First-principles data

crystal, symmetry, theory, result
Pb4TaNbO9, P3c1, r2SCAN meta-GGA, mass per unit volume 8.242 g cm⁻³; mean nearest-neighbor separation 2.071 Å; lattice parameter a 5.931 Å; unit-cell parameter c 16.49 Å; average first-shell bond length around the Pb site 2.676 Å
CsY₅S₈, "C2/m, No. 12", TASK, computed minimum direct band gap 3.515 eV